Computed values

When C4Cl6Ge2O4Ru (space group P21/c) (at 3 GPa) is calculated with HSE06+D3, the calculated band gap is 4.3 eV.

We ran HSE06 on Na3PuO4 (space group Fmmm) (+2.4% biaxial strain in the (001) plane) (remark: doubtful) and found that its calculated band gap is 0.0 eV.

When Pd6PbSb (space group P4/mmm) is calculated with r²SCAN, the calculated band gap is 0.0 eV.

We ran r²SCAN on MoW3O12 (space group I4mm, no. 107) (+2% (110) biaxial strain, out-of-plane dimension fixed) and found that its calculated band gap is 0.6 eV.